SevenNet-l3i5 (machine-learned potential) run on Mo₂MnVPt₄ (space group Cmmm, no. 65) finished: bulk modulus = 236 GPa
DD-RSH-CAM run on Zn₂SSe (space group I4̄2d, no. 122), under biaxial strain of +1% in the (110) plane finished: theoretical smallest direct gap = 3.238 eV